First-principles data

Ga<sub>2</sub>AlBSb<sub>4</sub> (space group I-42m, No. 121) was studied in PBEsol, where its volume per atom equals 25.6 Å³/atom.
Within MACE-MPA-0 (machine-learned potential), ScNi<sub>4</sub>Pb (space group Cmmm, No. 65) is found to have a volume per atom of 15.3 Å³/atom.